DFT results

Within r2SCAN ΔSCF on r2SCAN+rVV10 geometries, an N atom (bonded to 2 H and C, and to Ti of the surface) of intact adsorbed MeNH2 on clean (100)-oriented TiN surface (θ = 0.86 nm⁻²) (remark: not checked against measurements) is found to have a core-level N 1s binding-energy shift (relative to N bonded to 2 H and C in gaseous MeNH2, after adding the adsorbate-free surface's work function) of -1.47 eV, an initial-state part of the N 1s shift (relative to N bonded to 2 H and C in gaseous MeNH2, after adding the adsorbate-free surface's work function) of 1.57 eV and a final-state (screening) part of the N 1s shift (relative to N bonded to 2 H and C in gaseous MeNH2, after adding the adsorbate-free surface's work function) of -3.04 eV. Within HSE06 ΔSCF on r2SCAN+rVV10 geometries, a surface Al atom (bonded to 3 N and F; 1.8 Å below the adsorbate-free surface's top heavy atom; Al-N 1.86 to 1.93 Å, Al-F 1.90 Å) beside intact adsorbed AlCl3 on AlN(0001) with a 3:4 ratio of adsorbed F to top-layer Al (θ = 1.00 nm⁻²) (remark: its lab check passed, but had no case like this; the slab has an unscreened polarization field; partly dissociated, with a bond stretched by over 18%; the slab's own field lowers the top's lines by roughly 0.55 eV against the substrate's; at best metastable, as a reacted form is lower; a bond of the surface opens) is found to have a ΔBE(Al 2p3/2) vs. the substrate peak of 0.87 eV. Within RPBE//r2SCAN+rVV10, the reaction 1/2 Cl2(g) → Cl(surface) on clean Au(111) surface after uptake of 6.9 Cl atoms/nm² (A = 0.87 nm² per surface cell) (remark: r2SCAN+rVV10 missed its lab check; a rebuilt layer, which a real surface needn't reach) is found to have a mean differential reaction energy over the range from zero to this coverage of -0.54 eV and a mean differential reaction energy over the coverage step from 4.6 per nm² to this coverage of -0.58 eV. Within r²SCAN, vacancy-mediated Hf diffusion in Ti3SiC2 [P6_3/mmc] (replacing silicon, with a silicon-site vacancy as its partner) (remark: not checked against measurements) is found to have an impurity–vacancy binding energy (positive if attractive) of -0.07 eV.